r²SCAN predicts that Rb3Sc3Te4Se2 [C2/m, monoclinic] has a density of 4.567 g/cm³, a mean distance to the nearest neighbour of 3.007 Å, a lattice constant a of 7.324 Å, a lattice constant b of 12.72 Å, a lattice constant c of 8.646 Å and a β of the conventional cell of 106.9 °.

LDA gives CsKFeGeTe4 [I222, orthorhombic] an energy of formation of -0.39 eV per atom.

PBEsol gives Cs2TlCl3 [Immm, orthorhombic] a shear modulus (Hill average) of 7.01 GPa, a Young's modulus (Hill average) of 18.49 GPa, a Poisson's ratio (Hill average) of 0.319, a longitudinal speed of sound in a polycrystal of 2.491 km/s and a transverse speed of sound in a polycrystal of 1.286 km/s.

GAM gives Nb3Co4Zn [R-3m] (remark: doubtful: it includes the strain energy of another functional's geometry) an energy of formation of 0.00 eV per atom.